Simulation summary

cubic LiBa₂OsO₆ [Fm3̄m] by r²SCAN → DOS(E_F) (with SOC) 0.35 per eV per atom
AgCd2GaS4 [Pmn21], Cd on Ga's site, in the growth that favours it most by r2SCAN with HSE06 band edges → defect formation energy at mid-gap 0.68 eV
SrGaAlS4 [P4/nbm], Ho on Sr's site, in the growth that favours it most by r2SCAN with HSE06 band edges (remark: further charges may be stable) → defect formation energy at mid-gap 0.42 eV
orthorhombic Y₃Pt₂Ga₉ [Immm], (123) facet, outermost layer 2 Ga, subsurface Ga by r²SCAN → electron work function 4.15 eV
cubic Ba₂HfSnO₆ [Fm3̄m], (100) facet, outermost layer HfSnO₄, subsurface Ba₂O₂ and, on the other side, outermost layer Ba₂O₂, subsurface HfSnO₄ by r²SCAN → mean surface energy γ 1.23 J/m², energy of occupied surface states above the valence band maximum 0.59 eV, energy of the lowest unoccupied surface state below the CBM 1.66 eV, tensile surface stress averaged over both faces and all in-plane directions 2.4 N/m
tetragonal KNa₂O(OH) [I4mm], K vacancy by r2SCAN with HSE06 band edges (remark: further charges may be stable) → (0/1−) charge transition level above the VBM 1.28 eV, (0/1−) charge transition level below the CBM 2.56 eV
orthorhombic InSbSe₃ [Pnma], (102) facet, outermost layer Se, subsurface InSbSe, from the bulk band edges by HSE → ionization potential (IP) 6.10 eV
cubic antiperovskite manganese copper nitride, (110) facet, outermost layer half a layer of Mn, subsurface MnCuN by r²SCAN → directionally averaged tensile surface stress 1.4 N/m
tetragonal ordered Mg₀.₂₅Cd₀.₅Zn₀.₂₅Se [I4̄], Mg vacancy by r2SCAN+rVV10 with HSE06 band edges (remark: further charges may be stable) → 300 K emission peak width (FWHM) for capture of a CBM electron by the -1 charge state 0.38 eV
monoclinic TiGeTe₆ [C2/m], Te-site As, 4i, frac. coords. 0.35 0 0.98, growth conditions minimizing the defect's E_form by r2SCAN+rVV10 with HSE06 band edges → defect formation energy at mid-gap 0.19 eV
monoclinic Pb₂SnAt₆ [C2/m] by r2SCAN+rVV10 → monolayer electron affinity 3.73 eV, geometric thickness of one layer (without vdW radii) 3.96 angstrom, strain ε of the layer when freed from the bulk 0.0 %, d_interlayer (bulk) 7.23 angstrom, shortest interatomic distance between layers 4.21 angstrom
orthorhombic SmPdGa [Pnma], (100) facet, outermost layer Sm, subsurface Ga by r²SCAN → electron work function 2.68 eV
monoclinic ReI₃ (rhenium triiodide) [P2₁/m] by r2SCAN+rVV10 with HSE06 band edges → p-type Fermi-level pinning energy relative to the valence band maximum -0.02 eV
BaZrF6 [Cmme], interstitial H by r2SCAN with HSE06 band edges → (1+/1−) charge transition level above the VBM 6.16 eV, (1+/1−) charge transition level below the CBM 2.55 eV
orthorhombic WCoP [Pnma], Si as a dilute alloying solute by r²SCAN (remark: it replaces P; with a chemical potential of -0.88 eV for the replaced atom) → solution energy E_sol (elemental solute reference) -0.65 eV
rhombohedral Hf₄C₃N [R3̄m], (101̄1) facet, outermost layer half a layer of Hf, subsurface N by r²SCAN → electron work function 3.83 eV
orthorhombic BaUO₄ (barium uranate) [Pbcm], (001) facet, outermost layer half a layer of BaO, subsurface O, from the bulk band edges by HSE → CBM depth below vacuum 1.35 eV
monoclinic Ba₂LaAg₅S₆ [C2/m], Ag vacancy, 4i, frac. coords. 0.36 0 0.04, growth conditions minimizing the defect's E_form by r2SCAN with HSE06 band edges → defect formation energy at mid-gap 0.13 eV
monoclinic La₄IrSe₂S [P2/m], (001) facet, outermost layer La, subsurface La and IrS by r2SCAN+rVV10 → electron work function 3.00 eV
cubic NbBe₂ [Fd3̄m], (100) facet, outermost layer half a layer of Nb, subsurface 2 Be by r²SCAN → directionally averaged tensile surface stress 2.1 N/m
2H-molybdenum disulphide [P6₃/mmc], Ag at an interstitial site, growth conditions most conducive to defect formation by r2SCAN+rVV10 with HSE06 band edges → defect formation energy at mid-gap 1.83 eV
monoclinic Nb₂O₂(Se₂O₅)(SeO₃)₂ [Pc], O-site F, 2a site at (0.59, 0.1, 0.33) by DD-RSH-CAM (remark: further charges may be stable) → (1+/1−) charge transition level above the VBM 3.61 eV, (1+/1−) charge transition level below the CBM 1.29 eV
trigonal BaRu₂O₆ [P3̄1m], (112̄0) facet, outermost layer 2 O, subsurface O, from the bulk band edges by HSE → ionization potential (IP) 6.25 eV
cubic Nb₃Sb₂Te₅ [I4̄3m], Sb vacancy by HSE → (1+/0) charge transition level above the VBM 0.47 eV, (1+/0) charge transition level below the CBM 0.78 eV